compound; functional; remark; result
TaSi₂ (10-10)/Li₂ZrF₆ (10-11) interface; r2SCAN+rVV10 with HSE06 band edges; this method failed a lab check: a barrier's change between two metals on one substrate; "electron injection barrier 0.89 eV; hole injection barrier 8.10 eV"
TiGe2 on AlGaN2(000-1); DFT (r2SCAN); -; interface energy 1.34 J/m2